Computed values

When LaAlCO (space group #186) is calculated with DFT (PBEsol), the lowest optical phonon at the zone centre (negative if imaginary) is 83.73 cm⁻¹, the mean electronic relative permittivity is 8.705, the mean lattice thermal conductivity at 300 K is 8.554 W/(m K), the lattice thermal conductivity across the c axis at 300 K is 6.986 W/(m K), the mean lattice thermal conductivity at 300 K with a single isotope of each element is 8.556 W/(m K) and the long-wavelength refractive index (mean over directions) is 2.950. We ran PET-OMat-S (machine-learned potential) on Ta10ZrV (space group #12) and found that its lowest optical phonon at the zone centre (negative if imaginary) is 57.87 cm⁻¹. When Os3As2 (space group #164) is calculated with DFT (r2SCAN), the lowest optical phonon at the zone centre (negative if imaginary) is 79.59 cm⁻¹. When NaBa2SbO (space group #123) is calculated with MACE-MPA-0 (machine-learned potential), the lowest optical phonon at the zone centre (negative if imaginary) is 38.85 cm⁻¹. When Pb2Zn2BiSbF2 (space group #99) is calculated with PET-MAD-S 1.6 (machine-learned potential), the lowest optical phonon at the zone centre (negative if imaginary) is 25.08 cm⁻¹. When BaCdPt2In (space group #22) is calculated with DFT (r2SCAN), the lowest optical phonon at the zone centre (negative if imaginary) is 70.72 cm⁻¹. We ran DFT (PBEsol) on AgCuAl2Se4 (space group #82) (4 GPa) and found that its lowest optical phonon at the zone centre (negative if imaginary) is 28.45 cm⁻¹. When LaAuS2 (space group #12) is calculated with MACE-MPA-0 (machine-learned potential), the lowest optical phonon at the zone centre (negative if imaginary) is 52.08 cm⁻¹.